Computed values

1. tetragonal Sr-Pt-Al-Sn compound SrPt2AlSn in P4/nmm, No. 129: DFT (r2SCAN) absorption of a small sphere in water (400 to 700 nm) 31 μm²/μm³, absorption of a small sphere in water (700 to 1350 nm) 5.1 μm²/μm³
2. Ta6CoAl2 in P-62m: DFT (r2SCAN) absorption of a small sphere in water (400 to 700 nm) 12 μm²/μm³, absorption of a small sphere in water (700 to 1350 nm) 4.0 μm²/μm³
3. tetragonal Zr-Pd-Ag compound Zr3Pd12Ag in P4/mmm, No. 123: DFT (r2SCAN) absorption of a small sphere in water (400 to 700 nm) 9.4 μm²/μm³, absorption of a small sphere in water (700 to 1350 nm) 3.2 μm²/μm³
4. monoclinic Pd5Sb2Se2 in C2/m, No. 12: DFT (r2SCAN) absorption of a small sphere in water (400 to 700 nm) 21 μm²/μm³, absorption of a small sphere in water (700 to 1350 nm) 4.2 μm²/μm³